DFT results

crystal, space group, system, theory, remark, surface energy [J/m^2]
Ti2GeO6(100) surface, #58, -, DFT-r2SCAN, -, 0.89
Ca3ZnO, Pm-3m, (100) surface, DFT-r2SCAN, -, 0.63
AlGe2As, Pmn21, (021) surface, DFT-r2SCAN, may be polar, 1.13
Li10Au3Zn4GaAl2As10(101) surface, #5, -, DFT-r2SCAN, -, 0.53
InPb3Bi(100) surface, #8, -, r²SCAN+rVV10, -, 0.51
Al2GeTe, I-42d, (110) surface, DFT-r2SCAN, -, 0.68
AgCuHgGeTe4(110) surface, #82, -, r²SCAN+rVV10, -, 0.48
Nb3Mo4(01-12) surface, #166, -, DFT-r2SCAN, -, 3.25
LiNiPO4(010) surface, #74, -, r²SCAN+U, -, 1.17
ZnN2O2F4(10-2) surface, #14, -, r²SCAN+rVV10, -, 0.29
HoGa2, P6/mmm, (0001) surface, DFT-r2SCAN, -, 1.64
InGeTaO6(101) surface, #102, -, DFT-r2SCAN, -, 1.31
In4Se3S2(100) surface, #12, -, r²SCAN+rVV10, -, 0.29
Zr5Pb2Te(001) surface, #63, -, r²SCAN+rVV10, -, 1.40
CuPd3O4(021) surface, #65, -, r²SCAN+rVV10, -, 1.44
Sc3In3Te4I4(01-12) surface, #160, -, r²SCAN+rVV10, perhaps lowered by a distortion, 0.20